First-principles data

Within revPBE, ordered PbS0.5Se0.5(11-20) surface (R-3m, #166) (4.2 Å film) is found to have an electron affinity χ of 2.98 eV.
A C_N center (site 3 of 4) in Ta5NbN6 (Pmm2, #25) (1 in 12) was studied in r²SCAN+rVV10, where its N(E) within ~0.4 eV of EF equals 0.232 states/eV per atom.
Within PBE, Ti2PBr(11-20) surface (P-6m2, #187) (5.1 Å film) is found to have a work function Φ of 4.31 eV.
TiVO4(100) surface (I-4m2, #119) (5.7 Å film) was studied in PBE, where its net spin moment equals 0.13 μ_B/atom.
A V_Sb[0] center (site 1 of 2) in ordered GaP0.5Sb0.5 (R3m, #160) (32-atom cell, from the pure elements) was studied in PBEsol (remark: doubtful: it includes the strain energy of another functional's geometry), where its energy of formation equals 2.49 eV.
Within PBEsol, ordered TiSi0.5Ge0.5 (P2_1/m, #11) (remark: without LO-TO splitting) is found to have a highest optical phonon frequency at Γ of 455 cm-1.
A freestanding sheet of NbSe2 (P6_3/mmc, #194) (1 layer) was studied in SevenNet-l3i5 (machine-learned potential) (remark: doubtful: it includes the strain energy of another functional's geometry), where its ΔHf equals -0.83 eV atom⁻¹.
GeSi2N4(010) surface (P2_1/m, #11) (5.9 Å film) was studied in PBE, where its theoretical band gap Eg equals 1.68 eV.